We ran DD-PBE0 on HSE06 geometries on Zn on Ga's site next to Zn on Ga's site in wurtzite GaN in P63mc (charge -1, spin 1/2, about Cs symmetry, nucleus: Ga with 4 N at 1.92 to 1.95 Å, 3.7 Å from the atom with the most spin, mean of 2 alike) (remark: the isotropic part lacks core polarization) and found that its Fermi contact term for ⁶⁹Ga is -17.9 MHz and its Ga-69 dipolar hyperfine constant A_dip (A∥ = A_iso + 2A_dip) is 0.34 MHz.